Calculated properties

SnCdS2 in P3m1, on the lattice of SnHgS2 / AM05 / density of states within about 0.2 eV of the Fermi energy 0.249 states/eV per atom